[transition-state theory on ωB97M-V//r2SCAN+rVV10] α-cristobalite SiO2(101) slab terminated with NH2 at 4.9 groups/nm², reaction N-H* + Hf(MeCp)2Me(OMe) → N-Hf(MeCp)2Me* + MeOH (Hf(MeCp)2Me(OMe) = methoxo(methyl)bis(methylcyclopentadienyl)hafnium), cell footprint 1.63 nm², gas pressure set to 10 Pa (remark: r2SCAN+rVV10 missed its lab check on sticking probabilities; the slab has a lower form; the surface is metastable, as it has a lower form): Arrhenius activation energy of the reaction from the adsorbed state at 250 °C = 1.19 eV, log10(k/s⁻¹) from the adsorbed state at 250 °C = -1.5, lg(k_rev/s⁻¹), T = 250 °C = 12.3, log10 γ (γ = reaction probability per collision) at 250 °C = -11.0
[r2SCAN+rVV10] a-HfO2 (6.7 OH/nm²) after dissociative adsorption of WCl5 into WCl4* and Cl*, reaction WCl4* + H2 → WHCl3* + HCl, A = 1.19 nm² per cell (remark: one patch of a glass that a learned potential made): dTS(H–Cl) of the bond formed in the reaction = 1.57 Å, dTS(W–H) of the bond formed in the reaction = 1.85 Å, transition-state distance of the cleaved H-H bond = 0.97 Å, W–Cl separation at the saddle point for the bond that breaks = 3.13 Å, lower limit on the imaginary-mode wavenumber at the TS = 210 1/cm, ΔE_ZPE of the transition state with respect to the isolated reactants = 0.11 eV
[r2SCAN+rVV10] bare TiN(100) slab, reaction [C4H11Si]* + Ru(tmm)(CO)3 → [C4H11Si]Ru(tmm)(CO)2* + CO (Ru(tmm)(CO)3 = tricarbonyl(trimethylenemethane)ruthenium) at a full inhibitor layer of butylsilane (bound by SiH3(nBu) → SiC4H11* + ½ H2; 5.6 per nm²), less one molecule per cell,, A = 1.78 nm² per cell (remark: not checked against measurements; from a constrained structure, not a true saddle): ETS − E(separated reactants) = 4.14 eV, energy barrier with respect to the adsorbed state = 4.66 eV
[transition-state theory on optB88-vdW//r2SCAN+rVV10] bare W(110), reaction Mo(cht)(CO)3 → C10H7MoO3* + H* (by C-H scission; Mo(cht)(CO)3 = tricarbonyl(cycloheptatriene)molybdenum) at a full inhibitor layer of butanethiol (bound by BuSH → C4H9S* + ½ H2; 6.1 per nm²), 1.48 nm² cell, gas at 10 Pa (remark: not checked against measurements; from a constrained structure, not a true saddle; its electronic state is in doubt; the final products' energy is unknown; the inhibitors move aside, over an unknown barrier; with estimated vibrations): log10 of the site-normalized net reaction rate in s⁻¹ at 150 °C, with competing channels neglected = -88.1, log10 of the site-normalized net reaction rate in s⁻¹ at 250 °C, with competing channels neglected = -72.2, log10 of the site-normalized net reaction rate in s⁻¹ at 350 °C, with competing channels neglected = -61.3
[optB88-vdW//r2SCAN+rVV10] bare Ru(10-10), reaction [C6H5N]H* + Hf(NMe2)4 → [C6H5N]Hf(NMe2)3* + HNMe2 (Hf(NMe2)4 = tetrakis(dimethylamido)hafnium) at a full inhibitor layer of aniline (bound by aniline → C6H6N* + ½ H2; 3.3 per nm²), 0.92 nm² cell (remark: not checked against measurements; crowded by its periodic images; its electronic state is in doubt; r2SCAN+rVV10's magnetism here may be an artefact): energy barrier with respect to the adsorbed state = 1.50 eV
[transition-state theory on r2SCAN+rVV10] clean (111) facet of Cu, reaction [C6H5N]H* + AlH3(NMe3) → [C6H5N]AlH2(NMe3)* + H2 (AlH3(NMe3) = trihydrido(trimethylamine)aluminium) at a full inhibitor layer of aniline (bound by aniline → C6H6N* + ½ H2; 5.4 per nm²), cell footprint 1.48 nm², gas pressure set to 10 Pa (remark: not checked against measurements; from a constrained structure, not a true saddle; with estimated vibrations): log10 of the attempt frequency for reaction from the adsorbed state in s⁻¹ at 250 °C = 12.3, log10(k/s⁻¹) from the adsorbed state at 250 °C = -29.2
[transition-state theory on HSE06-D3(BJ)//r2SCAN+rVV10] a-Si3N4 with an areal density of 4.3 per nm² for NH2 and 4.3 per nm² for NH, reaction NH2* + OctPO3H2 → C8H18O3P* + NH3 (OctPO3H2 = octylphosphonic acid), cell footprint 2.33 nm², gas pressure set to 10 Pa (remark: r2SCAN+rVV10 missed its lab check on sticking probabilities; its edge-sharing tetrahedra may be unusually reactive; one patch of a glass that a learned potential made; the slab has a lower form): log10(k/s⁻¹) from the adsorbed state at 250 °C = 3.7